Calculated properties

Calculations on RbKMg₂BiSb [Amm2, orthorhombic] with SevenNet-0 (machine-learned potential) yield a modulus of rigidity (Hill average) of 9.31 GPa, a Young's modulus (Voigt–Reuss–Hill average) of 23.70 GPa, a highest Gamma-point phonon wavenumber of the calculated cell of 217.2 1/cm, an E − E(Imm2 ordering) of -1.272 meV per atom, a Poisson's ratio (Hill) of 0.272 and a polycrystalline longitudinal elastic wave velocity vl of 2.757 km/s.